First-principles data

Compound	Symmetry	Method	Result
KCuHfSe2S	Cmcm, #63	r2SCAN	per-atom electron population of the occupied K(3p) states 6.0; DOS-weighted average of E − E_VBM over occupied K 3p states -14.29 eV; per-atom electron population of the occupied Cu(3d) states 9.7; DOS-weighted average of E − E_VBM over occupied Cu 3d states -2.42 eV; per-atom electron population of the occupied Hf(5d) states 2.7; per-atom electron population of the occupied Se(4p) states 4.8
Hf3Rh2Pd2	C2/m, #12	r2SCAN	per-atom electron population of the occupied Hf(5d) states 2.9; occupied Hf 5d band centre relative to E_F -3.07 eV; per-atom electron population of the occupied Rh(4d) states 8.3; occupied Rh 4d band centre relative to E_F -3.22 eV; per-atom electron population of the occupied Pd(4d) states 9.2; occupied Pd 4d band centre relative to E_F -3.67 eV
C12H8Cl2N4Ni	P21/c, #14	r²SCAN+rVV10	per-atom electron population of the occupied Ni(3d) states 8.3; DOS-weighted average of E − E_VBM over occupied Ni 3d states -1.72 eV; per-atom electron population of the occupied C(2p) states 2.6; DOS-weighted average of E − E_VBM over occupied C 2p states -5.34 eV; per-atom electron population of the occupied N(2p) states 3.5; DOS-weighted average of E − E_VBM over occupied N 2p states -4.26 eV
TiTaWRu	P4mm, #99	r2SCAN	per-atom electron population of the occupied Ru(4d) states 7.3; occupied Ru 4d band centre relative to E_F -2.88 eV
Y2IrZn16	R3m, #160	r2SCAN	per-atom electron population of the occupied Y(4d) states 2.9; occupied Y 4d band centre relative to E_F -2.15 eV; per-atom electron population of the occupied Ir(5d) states 8.6; occupied Ir 5d band centre relative to E_F -2.49 eV; per-atom electron population of the occupied Zn(3d) states 10; occupied Zn 3d band centre relative to E_F -7.72 eV
Ti2Te3	C2/m, #12	r2SCAN	per-atom electron population of the occupied Ti(3d) states 2.9; occupied Ti 3d band centre relative to E_F -1.97 eV; per-atom electron population of the occupied Te(5s) states 1.8; occupied Te 5s band centre relative to E_F -11.58 eV; per-atom electron population of the occupied Te(5p) states 4.5; occupied Te 5p band centre relative to E_F -3.26 eV
La3RhGe2	Pnma, #62	r2SCAN	per-atom electron population of the occupied Ge(4s) states 1.4; occupied Ge 4s band centre relative to E_F -8.07 eV; per-atom electron population of the occupied Ge(4p) states 3.0; occupied Ge 4p band centre relative to E_F -1.83 eV
MgAg6Ga	P4/mmm, #123	r2SCAN	per-atom electron population of the occupied Ag(4d) states 9.8; occupied Ag 4d band centre relative to E_F -5.13 eV; per-atom electron population of the occupied Ga(4s) states 1.5; occupied Ga 4s band centre relative to E_F -6.40 eV; per-atom electron population of the occupied Ga(4p) states 2.8; occupied Ga 4p band centre relative to E_F -3.20 eV
Rb3TlSb2	Ibam, #72	r²SCAN+rVV10	per-atom electron population of the occupied Rb(4p) states 6.0; DOS-weighted average of E − E_VBM over occupied Rb 4p states -12.04 eV; per-atom electron population of the occupied Tl(6s) states 1.4; DOS-weighted average of E − E_VBM over occupied Tl 6s states -6.08 eV; per-atom electron population of the occupied Tl(6p) states 1.9; per-atom electron population of the occupied Sb(5s) states 1.7
Mg2UMoO6	R3, #146	r²SCAN+U	per-atom electron population of the occupied U(6d) states 1.6; DOS-weighted average of E − E_VBM over occupied U 6d states -4.69 eV; per-atom electron population of the occupied U(5f) states 2.6; DOS-weighted average of E − E_VBM over occupied U 5f states -1.77 eV; per-atom electron population of the occupied Mo(4d) states 4.0; DOS-weighted average of E − E_VBM over occupied Mo 4d states -2.57 eV
Cu2MnTiS4	I-42m, #121	r2SCAN	per-atom electron population of the occupied S(3p) states 4.9; DOS-weighted average of E − E_VBM over occupied S 3p states -3.66 eV
Sr2PtAgSn2	Pmc21	r2SCAN	per-atom electron population of the occupied Sn(5p) states 3.4; occupied Sn 5p band centre relative to E_F -2.21 eV
C4H6HgN8S2	P21/c	r²SCAN+rVV10	per-atom electron population of the occupied H(1s) states 0.6; DOS-weighted average of E − E_VBM over occupied H 1s states -5.82 eV; per-atom electron population of the occupied S(3p) states 4.4; DOS-weighted average of E − E_VBM over occupied S 3p states -2.54 eV
Sc2TiInN	P4/mmm, #123	r2SCAN	per-atom electron population of the occupied Sc(3d) states 1.8; occupied Sc 3d band centre relative to E_F -2.33 eV; per-atom electron population of the occupied Ti(3d) states 2.7; occupied Ti 3d band centre relative to E_F -1.86 eV; per-atom electron population of the occupied In(5s) states 1.2; occupied In 5s band centre relative to E_F -6.45 eV
RbBaPaO4	I4mm, #107	r2SCAN	per-atom electron population of the occupied Pa(5f) states 1.6; DOS-weighted average of E − E_VBM over occupied Pa 5f states -1.53 eV; per-atom electron population of the occupied O(2p) states 4.9; DOS-weighted average of E − E_VBM over occupied O 2p states -1.75 eV
Y4FeIn	C2/c, #15	r2SCAN	per-atom electron population of the occupied Y(4d) states 2.1; occupied Y 4d band centre relative to E_F -1.34 eV; per-atom electron population of the occupied Fe(3d) states 6.7; occupied Fe 3d band centre relative to E_F -2.37 eV; per-atom electron population of the occupied In(5s) states 1.2; occupied In 5s band centre relative to E_F -5.64 eV
PbPaF7	P21/m, #11	r2SCAN	per-atom electron population of the occupied Pa(5f) states 1.3; DOS-weighted average of E − E_VBM over occupied Pa 5f states -2.40 eV; per-atom electron population of the occupied F(2p) states 5.4; DOS-weighted average of E − E_VBM over occupied F 2p states -2.29 eV
YRh2Sn	I4/mmm, #139	r2SCAN	per-atom electron population of the occupied Sn(5p) states 2.7; occupied Sn 5p band centre relative to E_F -3.75 eV
CsIn3F10	Pmma, #51	r2SCAN	per-atom electron population of the occupied Cs(5p) states 5.9; DOS-weighted average of E − E_VBM over occupied Cs 5p states -4.01 eV; per-atom electron population of the occupied In(5s) states 0.4; DOS-weighted average of E − E_VBM over occupied In 5s states -4.39 eV; per-atom electron population of the occupied In(5p) states 0.5; DOS-weighted average of E − E_VBM over occupied In 5p states -2.65 eV
CuNi2AsO6	P1	r²SCAN+U	per-atom electron population of the occupied Cu(3d) states 9.2; DOS-weighted average of E − E_VBM over occupied Cu 3d states -3.63 eV; per-atom electron population of the occupied Ni(3d) states 8.1; DOS-weighted average of E − E_VBM over occupied Ni 3d states -3.12 eV; per-atom electron population of the occupied As(4s) states 0.7; DOS-weighted average of E − E_VBM over occupied As 4s states -9.93 eV
Sr3Nb4O12	Im-3, #204	r2SCAN	per-atom electron population of the occupied Nb(4d) states 2.7; occupied Nb 4d band centre relative to E_F -6.03 eV; per-atom electron population of the occupied O(2p) states 5.0; occupied O 2p band centre relative to E_F -5.43 eV
Li4SnIrO6	C2, #5	r2SCAN	per-atom electron population of the occupied O(2p) states 5.1; DOS-weighted average of E − E_VBM over occupied O 2p states -3.94 eV
Sr2Pd3Bi4	Fmmm	r²SCAN+rVV10	per-atom electron population of the occupied Pd(4d) states 9.4; occupied Pd 4d band centre relative to E_F -3.09 eV; per-atom electron population of the occupied Bi(6s) states 1.8; occupied Bi 6s band centre relative to E_F -11.14 eV; per-atom electron population of the occupied Bi(6p) states 3.6; occupied Bi 6p band centre relative to E_F -2.87 eV
La2Ru2Si2B	C2/m	r2SCAN	per-atom electron population of the occupied Si(3p) states 2.7; occupied Si 3p band centre relative to E_F -2.88 eV; per-atom electron population of the occupied B(2p) states 2.2; occupied B 2p band centre relative to E_F -2.82 eV
SrCdPF	P4/nmm, #129	r2SCAN	per-atom electron population of the occupied Cd(4d) states 10; DOS-weighted average of E − E_VBM over occupied Cd 4d states -8.83 eV; per-atom electron population of the occupied P(3p) states 4.7; DOS-weighted average of E − E_VBM over occupied P 3p states -2.04 eV; per-atom electron population of the occupied F(2p) states 5.8; DOS-weighted average of E − E_VBM over occupied F 2p states -5.84 eV
Au2AgSn	Fm-3m, #225	r2SCAN	per-atom electron population of the occupied Sn(5p) states 2.9; occupied Sn 5p band centre relative to E_F -3.95 eV
Ba2LuWO6	R-3m, #166	r²SCAN+U	per-atom electron population of the occupied W(5d) states 3.2; DOS-weighted average of E − E_VBM over occupied W 5d states -5.41 eV; per-atom electron population of the occupied O(2p) states 5.0; DOS-weighted average of E − E_VBM over occupied O 2p states -4.27 eV
Ti3NbC	C2/m, #12	r2SCAN	per-atom electron population of the occupied Ti(3d) states 2.8; occupied Ti 3d band centre relative to E_F -1.63 eV; per-atom electron population of the occupied Nb(4d) states 4.6; occupied Nb 4d band centre relative to E_F -1.42 eV; per-atom electron population of the occupied C(2p) states 3.4; occupied C 2p band centre relative to E_F -3.32 eV
Hf3Zn3Al	Imm2, #44	r2SCAN	per-atom electron population of the occupied Hf(5d) states 3.4; occupied Hf 5d band centre relative to E_F -1.80 eV; per-atom electron population of the occupied Zn(3d) states 9.9; occupied Zn 3d band centre relative to E_F -7.37 eV; per-atom electron population of the occupied Al(3p) states 2.8; occupied Al 3p band centre relative to E_F -3.03 eV
HgUI4	C2/c, #15	r²SCAN+rVV10	per-atom electron population of the occupied Hg(5d) states 10; DOS-weighted average of E − E_VBM over occupied Hg 5d states -5.11 eV; per-atom electron population of the occupied U(6d) states 2.4; per-atom electron population of the occupied U(5f) states 2.9; DOS-weighted average of E − E_VBM over occupied U 5f states -1.28 eV; per-atom electron population of the occupied I(5p) states 5.1
Ba2Au4Zn3Ge	P-4m2	r2SCAN	per-atom electron population of the occupied Ba(5p) states 6.0; occupied Ba 5p band centre relative to E_F -13.72 eV; per-atom electron population of the occupied Au(5d) states 9.8; occupied Au 5d band centre relative to E_F -4.80 eV; per-atom electron population of the occupied Zn(3d) states 10; occupied Zn 3d band centre relative to E_F -7.54 eV
SrPt2GaSi	P4/nmm, #129	r2SCAN	per-atom electron population of the occupied Si(3p) states 2.9; occupied Si 3p band centre relative to E_F -3.83 eV